DFT results

LMBJ run on SnZrO₃ [Amm2] finished: harmonic mean of the directional hole effective masses = 0.680 m0
r2SCAN run on Ag₄Y₃SbO₄S₄ [I4mm], on the lattice of Ag4Bi3SbO4S4 finished: harmonic mean of the directional hole effective masses = 1.048 m0
optB86b-vdW run on C₂H₆N₁₀O₂ [P1̄], +2% biaxial strain in the (001) plane (remark: doubtful) finished: harmonic mean of the directional hole effective masses = 5.077 m0
PBEsol run on MgPtO₃ [P6₃22] finished: harmonic mean of the directional hole effective masses = 2.550 m0, GH = 39.23 GPa, isotropic Young's modulus in the Voigt–Reuss–Hill (VRH) scheme = 105.9 GPa, elastic modulus C11 = 166.7 GPa, elastic modulus C12 = 76.81 GPa
LDA run on BaAlBO₃F₂ [P6₃/m], at 12 GPa (remark: doubtful) finished: harmonic mean of the directional hole effective masses = 4.936 m0
r²SCAN+D3(BJ) run on Ga5Al3Te3Se5 [P3m1], +2.4% shear strain between [11-20] and [1-100] finished: harmonic mean of the directional hole effective masses = 0.295 m0, strain-induced change in total energy = 1.612 meV atom⁻¹, shear component of the stress tensor = 0.829 GPa
LDA run on CsNaInBi [R3m] finished: harmonic mean of the directional hole effective masses = 0.338 m0
rVV10 run on C4H4N2O3 [P-1], at 1.5 GPa (remark: doubtful) finished: harmonic mean of the directional hole effective masses = 3.284 m0
PBEsol run on ordered BaZr₀.₅Ti₀.₅N₂ [P4mm] finished: harmonic mean of the directional hole effective masses = 0.458 m0
HSE06+D3(BJ) run on C6H6N4O2 [P-1], +1% biaxial strain in the (100) plane (remark: doubtful) finished: harmonic mean of the directional hole effective masses = 5.012 m0
SCAN run on Y₄S₃O₄ [Amm2] finished: harmonic mean of the directional hole effective masses = 0.906 m0
PBEsol run on ordered InAl₀.₅Ga₀.₅Se₃ [P1], +0.75% uniaxial strain along [001] finished: harmonic mean of the directional hole effective masses = 0.303 m0, strain-induced change in total energy = 0.216 meV atom⁻¹, longitudinal stress in uniaxial tension (+) or compression (−) = 0.385 GPa